melt-quenched amorphous InGaZnO4 (quench rate 3 K/ps), Ga atom (neighbours O at 1.78, 1.81, 1.86 and 2.00 Å; nearest metal Ga at 2.76 Å; 3.74 Å from the defect) at an O vacancy (charge +2; the missing O was bonded to 2 In, 1 Ga and 1 Zn; nearest metals Zn at 2.0 Å, In at 2.4 Å, Ga at 2.6 Å, In at 2.8 Å and Zn at 3.2 Å) by HSE06 ΔSCF on r2SCAN geometries (remark: not checked against measurements; a learned potential made the glass; without the cell's charged background, about 0.2 eV higher per unit of positive charge) -> EB(Ga 2p) − ⟨EB(Ga 2p, defect-free film)⟩ 0.39 eV
a-Ga2O3, Ga atom (neighbours O at 1.89, 1.89, 1.98 and 2.09 Å; H at 1.60 Å; nearest metal Ga at 2.85 Å; 1.6 Å from the defect) at an O vacancy holding one H (charge -1; as H on metal; the missing O was bonded to 3 Ga; nearest metals Ga at 1.7 Å, Ga at 1.8 Å, Ga at 2.5 Å, Ga at 3.0 Å and Ga at 3.7 Å) by HSE06 ΔSCF on r2SCAN geometries (remark: not checked against measurements; a learned potential made the glass; metals trap two of the electrons, and in HSE06 such forms are almost never as stable as charge +1; without the cell's charged background, about 0.2 eV higher per unit of positive charge) -> EB(Ga 2p) − ⟨EB(Ga 2p, defect-free film)⟩ -0.16 eV